According to DFT (PBEsol), Ag1 Ga5 Te8 [P-42m] has a volume of 30 Å³/atom.

At the DFT-LDA level, CaSnTe2 [P4/mmm] (-4.5% biaxial strain in the (001) plane, other dimensions held) shows an energy relative to the unstrained structure of 60.93 meV per atom and a mean in-plane normal stress in the tension-positive convention of -8.096 GPa.

At the DFT (PBEsol) level, Ba2 Br1 Sb1 [R-3m] (remark: doubtful) shows a relative permittivity εr (electronic contribution, averaged over directions) of 7.254 and a long-wavelength refractive index n∞ averaged over polarisation directions of 2.693.

At the PET-MAD-S 1.6+D3(BJ) (machine-learned potential) level, I1 Se2 [C2/m] shows a volume of 32 Å³/atom.